Computed values

[HSE12s] TaSi2C3 in Cmc21, (010) surface, 8.5 Å film (remark: doubtful: it includes the strain energy of another functional's geometry): surface energy = 2.39 J/m²
[r2SCAN+rVV10] ThNiSi(110) surface in I4₁md, thickness t = 5.7 Å: surface energy = 1.82 J/m²
[DFT-PBEsol] Au6Ag2In in C2/m, (100) surface, 8.7 Å film: surface energy = 1.13 J/m²
[PET-OMat-S (machine-learned potential)] MnZn2N3 in Cmc21, (100) surface, 14.1 Å film (remark: not the ground state): surface energy = 0.99 J/m²